Computed values

When a germanium interstitial defect (Geᵢ) in hexagonal tungsten carbide in P-6m2 is calculated with PBEsol on r2SCAN geometries (remark: not checked against measurements; it pushes an atom of C off its site), the solution energy (against bulk Ge) is 8.57 eV. We ran r2SCAN molecular dynamics on the In primary knock-on atom (PKA) in ordered In₀.₅Ga₀.₅As (CuAu-ordered zinc blende, PKA bonded to 4 As, 144-atom supercell, 0 K, recoil ≈3° off [111], 2° from the nearest bond direction, impact parameter 0.1 Å to the As atom 2.6 Å ahead) and found that its farthest excursion of the struck atom (after a recoil of 6.91 eV) is 1.04 Å, its farthest excursion of the struck atom (after a recoil of 8.29 eV) is 1.21 Å, its farthest excursion of the struck atom (after a recoil of 9.95 eV) is 1.68 Å, its farthest excursion of the struck atom (after a recoil of 10.9 eV) is 1.67 Å and its farthest excursion of the struck atom (after a recoil of 11.9 eV) is 1.72 Å. We ran rev-vdW-DF2 on the reaction Rh(CH2CHCH2)3(g) + Al(CH3)3(g) → RhAl(s) + 5/2 CH3CHCH2(g) + 9/4 C2H4(g) (remark: this method missed its lab check, putting depositions too far uphill) and found that its electronic reaction energy is -2.21 eV, its reaction free energy with each gas at 1 bar (200 °C) is -4.17 eV, its reaction free energy with each gas at 1 bar (300 °C) is -4.56 eV and its reaction free energy with each gas at 1 bar (400 °C) is -4.95 eV. We ran r2SCAN on an O atom (bonded to 1 In and 2 Ga; 2.58 Å from the defect) at interstitial H (charge -1; as H on metal; nearest metals In at 1.8 Å, In at 1.9 Å, Ga at 2.6 Å, Ga at 3.0 Å and Ga at 3.1 Å) in amorphous indium-gallium oxide (1:2 In:Ga) (remark: such values missed their lab check; a learned potential made the glass; usually not the lowest form at this charge; includes a lasting rearrangement of the glass) and found that its quadrupole coupling C_Q of ¹⁷O is 5.04 MHz and its field-gradient asymmetry η is 0.34. When the carbon-strontium pair (C_O–Sr_Hf) in ordered Hf₀.₅Zr₀.₅O₂ in Pc (ordered alloy, lowest-energy configuration for each charge state) is calculated with r2SCAN (remark: its two charges lie on unlike sites or axes; not checked against measurements), the transition level above valence band (-1/-2) is 2.71 eV, the pressure coefficient of the transition level's height above the valence band (-1/-2) is 9 meV/GPa and the pressure coefficient of the transition level's depth below the conduction band (-1/-2) is 4 meV/GPa. When a free-standing (111) film of 6 cation layers cut from polar orthorhombic (Pca21) HfO2 (polar axis c, 1×2 cell, with 2 × (OH⁻ added on the positive face and H⁺ added on the negative face), doped with 2 La for Hf and 1 O vacancy per 90 Å² cell, dopants in the outermost cation layer at the polarization's negative face) is calculated with r2SCAN+rVV10 (remark: this method missed its lab check; includes a lasting rearrangement of the host), the segregation energy from the film's middle (negative if favorable) is -1.862 eV per La. When a hydrogen interstitial defect (Hᵢ) in alpha-quartz germanium oxide (charge +1, C1 symmetry, local vibrational mode: the 2nd highest of 3, a bend or wag of H across its bond to O) is calculated with r2SCAN, the share of the mode's kinetic energy (on the defect's H) is 0.91, the share of the mode's kinetic energy (on an O 0.99 Å from the defect's H) is 0.08 and the angle of the motion from the c axis (for the defect's H) is 55 degrees. We ran CCSD(T)//ωB97X-D3(BJ) on the gas-phase dissociative ionization e⁻ + SbMe2(NEtMe) → SbMe(NEtMe) + CH3⁺ + 2 e⁻ (remark: not checked against measurements) and found that its thermochemical threshold energy at 0 K is 12.25 eV. We ran transition-state theory on r2SCAN+rVV10 on the reaction GaH(g) + H* → GaH2* (insertion in a surface bond) at a surface N atom on H-covered InN(000-1) surface (H adatoms at 0.75 per surface atom, 1.30 nm² cell) (remark: not checked against measurements) and found that its log10 of the rate constant of crossing the barrier in s⁻¹ (from the adsorbed state, 400 °C) is 4.5, its log10 of the rate constant of crossing the barrier in s⁻¹ (from the adsorbed state, 550 °C) is 6.0 and its log10 of the rate constant of crossing the barrier in s⁻¹ (from the adsorbed state, 700 °C) is 7.1. We ran r2SCAN+rVV10 on ClF₃/hydroxylated bixbyite Y₂O₃(111), bridging OH density 3.1 nm⁻² (adsorbed without dissociation, 0.52/nm²) (remark: at best metastable, as a reacted form is lower in r2SCAN+rVV10) and found that its deformation energy of the surface is 0.81 eV, its deformation energy of the adsorbate is 0.95 eV, its interaction energy of the deformed adsorbate and surface is -4.21 eV, its nonlocal dispersion term of the adsorption energy is -0.23 eV, its zero-point energy change on adsorption is 0.01 eV and its highest harmonic wavenumber of the adsorbate is 554 cm-1. We ran RPBE on an ordered alloy with Ga on 1 of 16 Ge sites in Ge in Fd-3m (neutral Ge15Ga cell of symmetry F-43m, in shear on (111) along [11-2], other stresses relaxed) (remark: not checked against measurements; earlier instabilities weren't tested) and found that its ideal shear strength (first peak of the true stress) is 4.91 GPa, its engineering shear strain at the peak stress is 26.2 % and its change in the ideal shear strength from the pure host's is -0.6 %. We ran HSE06 + one-dimensional multiphonon theory on a chromium atom occupying a titanium lattice site (Cr_Ti) in rutile titania (N↑ − N↓ equivalent to 1 μB at q = +1 and 2 μB at q = 0) (remark: depends on the cell's size; the host also self-traps holes; other routes probably dominate; such values missed their lab check badly, and real capture can be far faster) and found that its direct multiphonon capture cross-section at 300 K (hole capture at charge 0) is 1.6e-17 cm², its direct multiphonon capture cross-section at 150 K (hole capture at charge 0) is 2.5e-17 cm², its direct multiphonon capture cross-section at 450 K (hole capture at charge 0) is 1.2e-17 cm², its direct multiphonon capture coefficient at 300 K (hole capture at charge 0) is 1.2e-10 cm³/s and its activation energy of the capture cross-section near 300 K (hole capture at charge 0) is -0.02 eV. When a cobalt atom occupying a zirconium lattice site (Co_Zr) in monoclinic zirconium oxide in P2₁/c (charge +1, spin 2, about C1 symmetry, nucleus: O with 1 Co at 1.92 Å and 2 Zr at 2.08 to 2.09 Å, 1.92 Å from the atom with the most spin) is calculated with DD-PBE0 on HSE06 geometries (remark: a lower, rearranged state exists; the ground state is unsure), the isotropic ¹⁷O hyperfine coupling a is -2.06 MHz, the axial ¹⁷O hyperfine coupling b (A∥ = a + 2b) is 4.22 MHz, the quadrupole coupling eQVzz/h of ¹⁷O is -7.26 MHz and the net spin on the atom (in its Voronoi cell) is -0.112 electrons. We ran DD-r2SCAN on a vacancy on the tellurium sublattice (V_Te) in cadmium telluride (N↑ − N↓ equivalent to 1 μB at q = +1 and 0 μB at q = 0) (remark: one charge is never the lowest (negative U); such values missed their lab check) and found that its vertical photoionization energy (electron release from charge 0) is 1.74 eV and its vertical emission energy if radiative (hole capture at charge 0) is 0.06 eV. We ran r2SCAN+rVV10 on the reaction O-H* + O-Hf(C5H5)(NMe2)2* → (O)2Hf(C5H5)(NMe2)* + HNMe2 (later ligand exchange; following O-H* + HfCp(NMe2)3 → O-Hf(C5H5)(NMe2)2* + HNMe2; the grafted Hf is bonded to one O of the surface) on OH-covered a-Ta₂O₅ with 4.7 OH sites per nm² (periodic cell with a 1.27 nm² cross section) (remark: this method missed its lab check on barriers; a lower path may exist; one patch of a glass that a learned potential made; the starting surface has a lower form) and found that its activation barrier is 0.08 eV, its reverse barrier (from the adsorbed products) is 0.85 eV and its overall barrier (largest rise from any state to a later one, desorption included) is 1.10 eV. When an O atom (bonded to 1 In, 2 Ga and 1 Zn; 3.06 Å from the defect) at interstitial H (charge +1; as a hydroxyl; nearest metals Ga at 2.4 Å, Ga at 2.4 Å, Zn at 2.4 Å, Ga at 2.8 Å and Zn at 3.1 Å) in amorphous InGaZnO_x (In/Ga/Zn molar ratio 1/4/1) is calculated with r2SCAN (remark: such values missed their lab check; a learned potential made the glass), the quadrupole coupling C_Q of ¹⁷O is 2.54 MHz and the field-gradient asymmetry η is 0.78. We ran RPBE//rev-vdW-DF2 on SiH₄* dissociation to SiH₃* + H* over Si-terminated HfSi(210) (lattice constants b < c < a) and found that its activation barrier from the adsorbed reactant is 0.23 eV and its energy of the transition state relative to the gas-phase reactant is -0.35 eV. When the platinum-sodium pair (Pt_Si–Naᵢ) in silicon (lowest-energy configuration for each charge state) is calculated with HSE06 (remark: the spin is unsure), the change in formation energy at a hydrostatic volume change of -1.5% (charge 0) is 118 meV, the change in formation energy at a hydrostatic volume change of +1.5% (charge 0) is -115 meV, the change in formation energy at -2% biaxial strain in the (001) plane in the most favourable orientation (charge 0) is -27 meV, the change in formation energy at +2% biaxial strain in the (001) plane in the most favourable orientation (charge 0) is -418 meV, the change in formation energy at -1% strain under uniaxial stress along [110] in the most favourable orientation (charge 0) is -14 meV and the change in formation energy at +1% strain under uniaxial stress along [110] in the most favourable orientation (charge 0) is -131 meV. We ran LAK on r2SCAN geometries on an H atom (of a hydroxyl; nearest O at 0.982 and 1.76 Å; its O has Ga at 1.86 Å (which has 5 O), In at 2.26 Å (6 O)) at interstitial H (charge +1; as a hydroxyl; nearest metals Ga at 2.3 Å, Ga at 2.5 Å, Ga at 2.7 Å, In at 2.9 Å and In at 3.1 Å) in amorphous indium-gallium oxide (1:5 In:Ga) (remark: such values missed their lab check, which had only other elements; a learned potential made the glass) and found that its quadrupole coupling C_Q of ²H is 0.236 MHz and its field-gradient asymmetry η is 0.03. We ran HSE06 on interstitial H near the interface of Al2SiO5 on GaN(0001) (2.3 Å into the amorphous Al2SiO5 from interface 2, the N face, (000-1), of GaN against Al2SiO5, bonded to 2 O at charge +1, bonded to 1 Al at charge -1) (remark: one site in one model; this method missed its lab check; includes rebonding) and found that its mass-weighted displacement ΔQ between the charge states (+1/-1) is 9.8 amu^½ Å. We ran HSE06 on a Si vacancy with 4 added H atoms near the Si₄O₅N₂/Si(001) interface (1.0 Å deep in Si, measured from interface 1) (remark: one site in one model; one charge is only metastable; the defect moves or rebonds away from this site; this method missed its lab check) and found that its transition level above valence band of Si (+1/0) is -0.84 eV. When vacancy-mediated rhodium diffusion in orthorhombic zirconium disilicide in Cmcm (substitutional on the Si site, bound to V_Si, lattice parameters c < a < b) is calculated with r2SCAN (remark: not checked against measurements), the solute-vacancy binding energy (positive if they attract) is -0.29 eV. We ran r2SCAN+rVV10 on SiI4 adsorbed on bare monoclinic HfO2(-111) (coverage 0.76 per nm², intact) (remark: at best metastable, as a reacted form is lower in r2SCAN+rVV10) and found that its deformation energy of the surface is 0.10 eV, its deformation energy of the adsorbate is 0.03 eV, its interaction energy of the deformed adsorbate and surface is -1.23 eV, its nonlocal dispersion term of the adsorption energy is -0.63 eV, its zero-point energy change on adsorption is 0.01 eV and its highest harmonic wavenumber of the adsorbate is 417 cm-1. When CdTe (F-43m) with Al on 3.12% of the Cd sites (4.5×10²⁰ cm⁻³) (periodic array of neutral dopants, at the undoped r2SCAN+rVV10 lattice, no spin-orbit coupling) is calculated with TASK on r2SCAN geometries (remark: not checked against measurements), the dopant scattering potential for electrons (rms matrix element times cell volume, between states 0.48 Å⁻¹ apart and 1.21 eV from the band edge) is 37 eV Å³.